With r²SCAN, we obtain for Rh2CuZn (P4/mmm) a 4d-projected local density of states at the Fermi level per eV per rhodium atom of 1.15, a 3d-projected local density of states at the Fermi level per eV per copper atom of 0.40 and a 3d-projected local density of states at the Fermi level per eV per zinc atom of 0.020. With r²SCAN, we obtain for ZrRuZn2 (Pmmn) a 4d-projected local density of states at the Fermi level per eV per zirconium atom of 0.87, a 4d-projected local density of states at the Fermi level per eV per ruthenium atom of 0.60 and a 3d-projected local density of states at the Fermi level per eV per zinc atom of 0.014. Calculations on La2MgZn4Ge3 (P-4m2) with r²SCAN yield a 5d-projected local density of states at the Fermi level per eV per lanthanum atom of 0.57, a 4f-projected local density of states at the Fermi level per eV per lanthanum atom of 0.10, a 3d-projected local density of states at the Fermi level per eV per zinc atom of 0.008, a 4s-projected local density of states at the Fermi level per eV per germanium atom of 0.035 and a 4p-projected local density of states at the Fermi level per eV per germanium atom of 0.13. Calculations on BaRhIn5 (P4/mmm) with r²SCAN yield a 5d-projected local density of states at the Fermi level per eV per barium atom of 0.39, a 4d-projected local density of states at the Fermi level per eV per rhodium atom of 0.32, a 5s-projected local density of states at the Fermi level per eV per indium atom of 0.039 and a 5p-projected local density of states at the Fermi level per eV per indium atom of 0.25. Calculations on Cs2Np2PuTe6 (C2/m) with r2SCAN+rVV10 yield a 6d-projected local density of states at the Fermi level per eV per neptunium atom of 0.044, a 5f-projected local density of states at the Fermi level per eV per neptunium atom of 0.099, a 6d-projected local density of states at the Fermi level per eV per plutonium atom of 0.010, a 5f-projected local density of states at the Fermi level per eV per plutonium atom of 0.60, a 5s-projected local density of states at the Fermi level per eV per tellurium atom of 0.001 and a 5p-projected local density of states at the Fermi level per eV per tellurium atom of 0.037. Calculations on CaPdZn3 (Cmcm) with r²SCAN yield a 3d-projected local density of states at the Fermi level per eV per calcium atom of 0.63, a 4d-projected local density of states at the Fermi level per eV per palladium atom of 0.18 and a 3d-projected local density of states at the Fermi level per eV per zinc atom of 0.008. Calculations on Y4Sb3S (Cmmm) with r2SCAN+rVV10 yield a 4d-projected local density of states at the Fermi level per eV per yttrium atom of 0.38, a 5s-projected local density of states at the Fermi level per eV per antimony atom of 0.002, a 5p-projected local density of states at the Fermi level per eV per antimony atom of 0.077 and a 3p-projected local density of states at the Fermi level per eV per sulfur atom of 0.043. Calculations on Sr3In9Ga2 (Immm) with r²SCAN yield a 4d-projected local density of states at the Fermi level per eV per strontium atom of 0.30, a 5s-projected local density of states at the Fermi level per eV per indium atom of 0.073, a 5p-projected local density of states at the Fermi level per eV per indium atom of 0.24, a 4s-projected local density of states at the Fermi level per eV per gallium atom of 0.10 and a 4p-projected local density of states at the Fermi level per eV per gallium atom of 0.24. With r²SCAN, we obtain for Mg2ZrPd3 (P4/mmm) a 4d-projected local density of states at the Fermi level per eV per zirconium atom of 1.09 and a 4d-projected local density of states at the Fermi level per eV per palladium atom of 0.19. Calculations on BaCa2Al2Ge2 (Immm) with r²SCAN yield a 5d-projected local density of states at the Fermi level per eV per barium atom of 0.57, a 3d-projected local density of states at the Fermi level per eV per calcium atom of 0.23, a 3p-projected local density of states at the Fermi level per eV per aluminum atom of 0.24, a 4s-projected local density of states at the Fermi level per eV per germanium atom of 0.002 and a 4p-projected local density of states at the Fermi level per eV per germanium atom of 0.17. Calculations on Co2AuSn4 (R-3m) with r²SCAN yield a 3d-projected local density of states at the Fermi level per eV per cobalt atom of 0.84, a 5d-projected local density of states at the Fermi level per eV per gold atom of 0.092, a 5s-projected local density of states at the Fermi level per eV per tin atom of 0.038 and a 5p-projected local density of states at the Fermi level per eV per tin atom of 0.29. Calculations on SrAu9In2 (R-3m) with r²SCAN yield a 4d-projected local density of states at the Fermi level per eV per strontium atom of 0.23, a 5d-projected local density of states at the Fermi level per eV per gold atom of 0.083, a 5s-projected local density of states at the Fermi level per eV per indium atom of 0.15 and a 5p-projected local density of states at the Fermi level per eV per indium atom of 0.55. With r²SCAN, we obtain for Mn6Ge2N (P-4m2) a 3d-projected local density of states at the Fermi level per eV per manganese atom of 0.61, a 4s-projected local density of states at the Fermi level per eV per germanium atom of 0.021, a 4p-projected local density of states at the Fermi level per eV per germanium atom of 0.23 and a 2p-projected local density of states at the Fermi level per eV per nitrogen atom of 0.045. With r²SCAN, we obtain for Hf3Pd2AuAl3 (P-62m) a 5d-projected local density of states at the Fermi level per eV per hafnium atom of 0.79, a 4d-projected local density of states at the Fermi level per eV per palladium atom of 0.17, a 5d-projected local density of states at the Fermi level per eV per gold atom of 0.067 and a 3p-projected local density of states at the Fermi level per eV per aluminum atom of 0.25. Calculations on La2IrZn7 (P-4m2) with r²SCAN yield a 5d-projected local density of states at the Fermi level per eV per lanthanum atom of 1.15, a 4f-projected local density of states at the Fermi level per eV per lanthanum atom of 0.10, a 5d-projected local density of states at the Fermi level per eV per iridium atom of 0.42 and a 3d-projected local density of states at the Fermi level per eV per zinc atom of 0.011. With r²SCAN, we obtain for Sr2MgPt2Al (Ibam) a 4d-projected local density of states at the Fermi level per eV per strontium atom of 0.48, a 5d-projected local density of states at the Fermi level per eV per platinum atom of 0.19 and a 3p-projected local density of states at the Fermi level per eV per aluminum atom of 0.73.